Simulation summary

Calculations on BaMnAgAs2 [I-4m2, No. 119] with r2SCAN + SOC yield a magnetocrystalline anisotropy energy per unit volume of -0.29 MJ/m³, a magnetic anisotropy energy (MAE) of -0.22 meV per magnetic atom and a total spin magnetisation (μ₀M_spin) of 0.39 T.
With r2SCAN meta-GGA, we obtain for HfPd4Pt4 [I4/mmm, No. 139] an interband contribution to ε_2 at 3 eV of 16 and an interband contribution to ε_2 at 5 eV of 6.5.